tetragonal Sr2MnO3F(100) surface (space group P4/nmm, #129), slab thickness = 9.5 Å by r²SCAN+rVV10 (remark: not the ground state; doubtful: it includes the strain energy of another functional's geometry) → surface energy per unit area 1.08 J/m2
SrAg2Al2 (space group I4/mmm), (100) surface, 4.3 Å film by SCAN+rVV10 (remark: doubtful: it includes the strain energy of another functional's geometry) → surface energy per unit area 1.12 J/m2
tetragonal ScZr4N5(110) surface (space group I4/m, #87), slab thickness = 5.1 Å by PET-MAD-S 1.6 (machine-learned potential) → surface energy per unit area 2.50 J/m2
TaIr5 (space group Cmmm), (010) surface, 5.8 Å film by vdW-DF-cx (remark: doubtful: it includes the strain energy of another functional's geometry) → surface energy per unit area 3.17 J/m2